We ran r²SCAN on W4Si3Ge5 (space group Imm2) (at 10 GPa) and found that its D(E) averaged from about 0.4 eV below to about 0.4 eV above EF is 0.154 states/eV per atom. We ran r²SCAN on IrRu (space group C2/m) and found that its D(E) averaged from about 0.4 eV below to about 0.4 eV above EF is 0.924 states/eV per atom, its highest Γ-point phonon frequency of the simulation cell is 235.9 1/cm and its mixing enthalpy (reference states: Ru and Ir, both in space group P63/mmc) is -84.60 meV per atom.